Computed values

Calculations on Ba2SrIn4O9 [R32] with r2SCAN (remark: doubtful: two programs disagree under PBEsol) yield a mean interatomic distance between barium and its 3 nearest neighbouring atoms of 2.748 angstrom. With r2SCAN, we obtain for Ba3SrAu2O4I2 [Cm] a mean interatomic distance between barium and its 3 nearest neighbouring atoms of 2.583 angstrom and a mean interatomic distance between strontium and its 3 nearest neighbouring atoms of 2.470 angstrom.